First-principles data

## MoSi2-type AlAu₂
r²SCAN results
Au 5d orbital occupancy per atom: 9.6
occupied Au 5d band center relative to the Fermi level: -5.27 eV
Al 3p orbital occupancy per atom: 2.4
occupied Al 3p band center relative to the Fermi level: -4.77 eV

## cesium lithium uranium bromide (CsLiUBr₆) (P3̄1c)
r2SCAN+U results
ΔH_f: -1.77 eV/atom

## indium tantalum vanadium oxide (InTaVO₆) (C2/c)
r2SCAN+U results
Curie temperature (Tc): 14 K
T_MFA: 17 K
Curie–Weiss temperature: 17 K
width of the magnon spectrum: 13 meV
spin-wave stiffness constant D: 41 meV Å²
A_ex: 0.16 pJ/m

## K4HCl3 (Cmmm)
HSE06 results
computed E_g (direct): 5.31 eV
computed fundamental gap including spin–orbit effects: 5.12 eV

## iron cobalt germanide (FeCo₅Ge₃) (P6₃/mcm)
r²SCAN results
first-neighbor distance r(Co–Ge): 2.32 angstrom
nearest-neighbour spacing d(Co–Co): 2.48 angstrom
nearest-neighbour spacing d(Fe–Fe): 2.48 angstrom

## Hf₂NiPt₅ intermetallic (Pbam)
r²SCAN results
density of states at the Fermi energy: 0.062 per eV per atom

## Al₃Hf₂Ir₂NiZr (Amm2)
r²SCAN results
compression modulus: 173 GPa

## potassium tungsten oxide (K₅WO₆) (C2/m)
HSE06 results
largest sphere-integrated O moment magnitude: 0.26 μB

## B₂O₆Pb₃ (C2/m)
r2SCAN+rVV10 results
mean atomic volume: 14.8 Å³ per atom

## Tl3Zn2CrF9 (C2/m)
r2SCAN+U results
energy above hull (E_hull): 27 meV/atom
density ρ: 7.42 g/cm^3
ΔE_f with SOC: -2.336 eV/atom

## barium lanthanum telluride (BaLaTe₄) (C2/m)
r2SCAN+rVV10 results
maximum ρλ over the transport axes: 666 ×10⁻¹⁶ Ω m²

## Ca2FeIrO6 (P21/c)
HSE06 results
computed energy gap: 1.32 eV

## Sr2Zn3GaSn4 (P-4m2)
r²SCAN results
real part ε_1 of the complex permittivity for 633 nm light: 6.0
imaginary part of the dielectric function at 633 nm: 25

## yttrium aluminum oxide (YAlO₃) (Pmc2₁)
HSE06 results
computed E_g (direct): 6.10 eV
computed fundamental gap including spin–orbit effects: 6.08 eV

## ScPd₆Au₅ intermetallic (Immm)
r²SCAN results
colour parameter L*: 80
CIE a*: 1
b* value: 1
chroma (C*_ab): 1

## scandium zirconium oxide (Sc₃ZrO) (Cm)
r²SCAN results
first-neighbor distance r(Sc–O): 2.19 angstrom
first-neighbor distance r(Zr–O): 2.29 angstrom
nearest-neighbour spacing d(Zr–Zr): 3.15 angstrom

## titanium palladium phosphide (Ti₅Pd₉P₇) (Amm2)
r²SCAN results
first-neighbor distance r(Pd–P): 2.35 angstrom
first-neighbor distance r(Ti–P): 2.51 angstrom

## CoPt₄ intermetallic (I4/m)
r²SCAN results
average Bader charge of Co: 0.74 e
average Bader charge of Pt: -0.18 e

## potassium mercury palladium fluoride (KHgPdF₆) (C2)
r²SCAN results
magnetic moment at the Pd site: 0.62 μB

## Mg₂AuZn intermetallic (Cmcm)
r²SCAN results
bare plasma frequency ω_pl: 6.11 eV
√⟨v_F²⟩: 10.7 ×10⁵ m/s
λ × ρ_0: 14.9 ×10⁻¹⁶ Ω m²
minimum plasma frequency: 4.69 eV
highest plasma frequency ω_p in any direction: 7.25 eV
resistivity scaling figure of merit ρλ for the best axis: 11.6 ×10⁻¹⁶ Ω m²

## francium silver fluoride (Fr₂AgF₆) (I4/mmm)
r²SCAN results
net magnetization: 0.00 μB/atom

## Pb2ZrTiO6 (R3)
r²SCAN results
average Bader volume of Pb: 20.3 Å3
average Bader volume of Zr: 10.0 Å3
average Bader volume of Ti: 7.1 Å3
average Bader volume of O: 13.1 Å3

## NiGeS (Pca21)
r²SCAN results
elastic stiffness constant C44: 67.7 GPa
elastic stiffness constant C55: 75.4 GPa
elastic stiffness constant C66: 69.7 GPa

## Y₃Au₃Ga₈ intermetallic (C2/m)
r²SCAN results
ε_2 at 3 eV excluding the intraband (Drude) term: 17
ε_2 at 5 eV excluding the intraband (Drude) term: 7.0

## hexagonal NiSe (P63/mmc)
r²SCAN results
mean Ni spin moment together with the spin it induces in its surroundings: 1.33 μB

## titanium iron phosphide (TiFeP) (P6̄2m)
r²SCAN results
net magnetization: 0.00 μB/atom

## BaSrZn intermetallic (P4/mmm)
r²SCAN results
computed energy gap: 0.00 eV

## O₂Si (P1)
r²SCAN results
ΔH_f: -3.01 eV/atom
experiment: O2Si (alpha quartz, P3121): formation enthalpy = -3.1471 eV/atom

## yttrium silver aluminum germanide (YAgAl₄Ge₂) (R3̄m)
r²SCAN results
real part ε_1 of the complex permittivity for 633 nm light: 14
imaginary part of the dielectric function at 633 nm: 22

## N₂SbSc₃ (P6₃/mmc)
r²SCAN results
mean atomic volume: 14.9 Å³ per atom

## GdAg2InO4 (P-3m1)
r²SCAN results
Curie–Weiss temperature: -34 K

## SrPdAg₃ intermetallic (P2₁/m)
r²SCAN results
unscreened Drude ħω_p: 4.19 eV
minimum unscreened plasma energy over polarizations: 4.05 eV
−Re(ε)/Im(ε) at a wavelength of 633 nm: 1.0
solar absorptance of an opaque sample: 35 %
visible light transmittance of a 10 nm film: 44 %
spectral extent of optical hyperbolicity: 0.00 eV